Computed values

[DFT (LDA)] K2Ge2F4ICl (space group Pm) (remark: doubtful: it includes the strain energy of another functional's geometry): energy of mixing from KGeF2Cl and KGeF2I in the P21/m structure = 20.83 meV/atom